With r2SCAN+SOC, we obtain for tetragonal Ga₃P₂Sb (P4̄m2, No. 115) a volume per atom of 23 A^3/atom.
With rSCAN, we obtain for orthorhombic CsO (Immm, No. 71) a calculated direct band gap of 2.172 eV.
With GFN1-xTB (tight binding), we obtain for Ga4PAs2Sb (I-4) (-1% uniaxial strain along [110]) a volume per atom of 25 A^3/atom.
Calculations on orthorhombic Cs₃NbO₄ (Imm2, No. 44) with DFT (r2SCAN) (remark: without LO-TO splitting) yield an ω_max(Γ) of 827 1/cm.
With PET-MAD-S 1.6 (machine-learned potential), we obtain for monoclinic In₅P₃AsSb (Cm, No. 8) (+2.25% biaxial strain in the (001) plane, other dimensions held) a softest optical mode frequency at q = 0 (negative if unstable) of 46.60 1/cm.
Calculations on cubic NiAu₃Al₈ (Pm3̄m, No. 221) with DFT (PBEsol) (remark: doubtful) yield a D(E) averaged from about 0.4 eV below to about 0.4 eV above E_F of 0.306 states/eV per atom.
With DFT (PBEsol), we obtain for KNaAg2Se2 (P-3m1) a bulk modulus B of 34 GPa.
Calculations on orthorhombic Ta₄Pd₅Au (Cmmm, No. 65) with PET-OMat-S (machine-learned potential) yield a bulk modulus B of 180 GPa.
Calculations on VMoSi4 (C2/m) with PET-OMat-S (machine-learned potential) yield a formation enthalpy of -0.5 eV per atom.
Calculations on tetragonal Ta₈CoSi₃ (P422, No. 89) with DFT (r2SCAN) yield a volume per atom of 16 A^3/atom.
Calculations on tetragonal HfTiRh₂As₂ (P4̄m2, No. 115) with RPA@r2SCAN yield a mixing enthalpy with respect to F4̄3m TiRhAs and F4̄3m HfRhAs of 12.52 meV/atom.
Calculations on trigonal Cr₂SiMoC₄ (P3m1, No. 156) with DFT (PBEsol) yield a calculated band-gap energy of 0.0 eV.
Calculations on orthorhombic Sn₂Ge₅C (Cmm2, No. 35) with GFN1-xTB (tight binding) yield a shear modulus (VRH average) of 16.07 GPa, an isotropic Young's modulus in the Voigt–Reuss–Hill (VRH) scheme of 44.96 GPa, a highest zone-center phonon frequency of the computed cell of 429.7 1/cm, a VRH Poisson's ratio of 0.399, a Vickers hardness predicted by an empirical model of 2.427 GPa and a speed of sound (longitudinal, polycrystalline) of 4.076 km s⁻¹.
With LDA (VWN), we obtain for Y3AsTe2 (P-3m1) (+1.5% biaxial strain in the (0001) plane, other dimensions held) a calculated band-gap energy of 0.0 eV.
With r2SCAN+D3(BJ), we obtain for orthorhombic InGaS₂Se (Cmc2₁, No. 36) (-2.25% uniaxial strain along [010], other dimensions held) a softest optical mode frequency at q = 0 (negative if unstable) of 42.31 1/cm.
With DFT (PBEsol), we obtain for PtS (P42/mmc) (remark: without LO-TO splitting) an ω_max(Γ) of 475 1/cm.